With hybrid DFT (HSE06), we obtain for Ba$_2$CuAl$_7$ (space group P-4m2, No. 115) (remark: doubtful) a density of electronic states g(E) within roughly 0.2 eV on either side of the Fermi level of 0.308 states/eV per atom.

With r²SCAN+SOC, we obtain for SrLaAg$_2$As$_2$ (space group P-3m1, No. 164) a density of electronic states g(E) within roughly 0.2 eV on either side of the Fermi level of 0.354 states/eV per atom.